{"compound": "Sc₂Ni₂O₇", "space_group": "Fd3̄m", "method": "GGA-PBEsol", "directional harmonic mean hole mass ⟨1/m_h*⟩⁻¹ [m0]": 1.551}
{"compound": "SrAl₂HfO₆", "space_group": "R32", "method": "SevenNet-l3i5 (machine-learned potential)", "remark": "without LO-TO splitting", "highest phonon wavenumber at q = 0 (without LO–TO splitting) [cm⁻¹]": 758}
{"compound": "In2Al5Sb6As", "space_group": "R3m", "method": "PET-MAD-S 1.6+D3(BJ) (machine-learned potential)", "wavenumber of the lowest-lying optical phonon at the Brillouin zone centre (negative if imaginary) [cm⁻¹]": 23.48}
{"compound": "Ca₂YS₃", "space_group": "P3̄m1", "method": "MACE-MPA-0 (machine-learned potential)", "G_Hill [GPa]": 45.02, "Young's modulus (Voigt–Reuss–Hill average) [GPa]": 110.0, "elastic constant C11 [GPa]": 123.4, "elastic constant C12 [GPa]": 32.72, "elastic constant C13 [GPa]": 42.63, "elastic constant C33 [GPa]": 111.1}
{"compound": "CaBAsO₅", "space_group": "P3₁21", "method": "HSE12s", "calculated E_g [eV]": 5.7}
{"compound": "C₆Cl₄S₄", "space_group": "P2₁/c", "system": "under uniaxial strain of +2.4% in the [001] direction", "method": "SevenNet-l3i5+D3(BJ) (machine-learned potential)", "remark": "doubtful: it relaxed to a cell whose proportions differ from the given one's by over 8%", "energy relative to the unstrained structure [meV per atom]": 0.115, "axial stress under uniaxial loading (tensile positive) [GPa]": 0.048}
{"compound": "In₄GaAlAs₆", "space_group": "Cm", "system": "ε_biax = +0.8% in the (001) plane", "method": "r²SCAN", "longest In bond length in the first coordination shell [Å]": 2.645, "out-of-plane strain normal to (001) [%]": -0.484}
{"compound": "COS", "space_group": "R3m", "system": "at 0.5 GPa", "method": "QSGW", "calculated min. direct gap [eV]": 9.509}
{"compound": "Sn₃Si₅C₈", "space_group": "P3m1", "system": "in the Ge₃Si₅C₈ lattice", "method": "rev-vdW-DF2", "mean NN distance [Å]": 1.864, "average distance from the Sn site to its first coordination shell [Å]": 2.274}
{"compound": "TaCu5", "space_group": "P4/mmm", "method": "ADP (force field)", "remark": "without LO-TO splitting", "highest phonon wavenumber at q = 0 (without LO–TO splitting) [cm⁻¹]": 286}
{"compound": "tetragonal perovskite strontium hafnate", "method": "optB88-vdW", "volume per atom [Å^3/atom]": 14}
{"compound": "MoIr₃Ni₂", "space_group": "C2/m", "method": "GGA-PBEsol", "density of states N(E) averaged over approximately E_F ± 0.2 eV [states/eV per atom]": 0.939, "G_Hill [GPa]": 159.4, "Young's modulus (Voigt–Reuss–Hill average) [GPa]": 409.4, "Poisson's ratio (Voigt–Reuss–Hill average)": 0.284, "aggregate compressional wave velocity V_P [km/s]": 5.643, "polycrystalline shear wave velocity [km/s]": 3.098}